Calculated properties

We ran HSE06 on ordered Hf<sub>0.5</sub>Zr<sub>1.5</sub>Ni<sub>2</sub>GaSb (C2) and found that its mean Zr–neighbor distance (10 nearest neighbors) is 2.829 Å and its mean Hf–neighbor distance (10 nearest neighbors) is 2.822 Å.